Computed values

| Compound | Symmetry | Case | Functional | Remark | Result |
|---|---|---|---|---|---|
| Ta3NiSi4 | Pm | - | AM05 | - | density of states within about 0.2 eV of the Fermi level 0.436 states/eV per atom |
| SnCdSeTe | R3m | - | DFT-LDA | - | elastic constant C33 76.46 GPa; elastic constant C44 28.08 GPa; Poisson's ratio (Hill average) 0.324; longitudinal speed of sound in a polycrystal 3.602 km/s; transverse speed of sound in a polycrystal 1.840 km/s; elastic Debye temperature 207.0 K |
| cubic perovskite lead metagermanate | - | -1% [001] uniaxial strain | SCAN | - | energy relative to the unstrained cell 0.937 meV/atom; uniaxial stress, positive in tension -2.514 GPa |
| Al₃CuPt | No. 107 | - | PET-OMat-S (machine-learned potential) | - | energy of formation -0.4 eV/atom |
| GdMg₂Ni₈Y | No. 160 | - | PBE+U | - | volume 14 Å³/atom |
| AlGaIn₄S₃Se₃ | No. 8 | - | PBE+D3(BJ) | - | calculated band gap 1.3 eV |
| Ni3Ag2Cu3Al4 | P3m1 | - | MACE-MPA-0 (machine-learned potential) | - | lowest optical phonon at the zone centre (negative if imaginary) 58.35 cm⁻¹ |
| CSiTaTi | No. 160 | 4.5 GPa | DFT (PBE) | - | density of states within about 0.2 eV of the Fermi level 0.569 states/eV per atom; mean Fermi velocity 4.470 10⁵ m/s |
| O₄PaY | No. 141 | - | r2SCAN+D3(BJ) | without LO-TO splitting | top optical phonon 669 cm-1 |
| WMo4 | Fmmm | - | MACE-MPA-0 (machine-learned potential) | - | volume 16 Å³/atom |
| CoCuNb | No. 74 | -1.6% (001) biaxial strain | PET-OMat-S (machine-learned potential) | - | volume 13 Å³/atom |
| ordered Hf₀.₇₅Zr₀.₂₅O₂ | No. 12 | - | DFT-LDA | - | lattice constant a 9.574 Å; lattice constant b 6.385 Å; lattice constant c 4.787 Å; density 8.565 g/cm³; mean distance to the nearest neighbour 2.063 Å; β of the conventional cell 90.06 ° |